First-principles data

## MgRhAs (P4/nmm)
r2SCAN results
colour CIELAB (L*): 65
colour CIELAB (a*): 8
colour CIELAB (b*): -2
colour CIELAB (C*): 9

## Ca8Sb5As (I-4, #82)
r2SCAN+rVV10 results
bulk modulus: 44 GPa

## RhCoCa2O6 (P-1, #2)
r2SCAN+U results
states at the Fermi level: 0.23 per eV per atom

## Sr2Ga3Si (Fmmm)
r2SCAN results
resistivity times mean free path along worst axis: 54.0 ×10⁻¹⁶ Ω m²

## ScGaI (P-3m1)
r2SCAN+rVV10 results
nearest neighbours (Ga–Ga): 2.44 Å
nearest neighbours (Sc–Ga): 2.78 Å
nearest neighbours (Sc–I): 2.98 Å

## RbGeCl3 (P21/m)
r2SCAN+rVV10 results
mean Bader basin volume (Rb): 27.2 Å³
mean Bader basin volume (Ge): 21.3 Å³
mean Bader basin volume (Cl): 32.9 Å³

## Fe6TaP4 (P-6m2, #187)
r2SCAN results
plasma frequency: 1.00 eV
rms Fermi velocity: 0.92 ×10⁵ m/s
resistivity times mean free path: 48.9 ×10⁻¹⁶ Ω m²
lowest plasma frequency: 0.95 eV
highest plasma frequency: 1.03 eV
resistivity times mean free path along best axis: 47.7 ×10⁻¹⁶ Ω m²

## ZrCu2Bi2O4S2 (I4/mmm, #139)
r2SCAN shifted to the HSE06 gap + spin-orbit coupling results
calculated onset above band gap: 0.39 eV
onset of direct absorption at 10 per μm: 2.06 eV
direct absorption at 589 nm: 15 per μm
efficiency of an ideal solar cell 0.5 μm thick by direct absorption: 21.3 %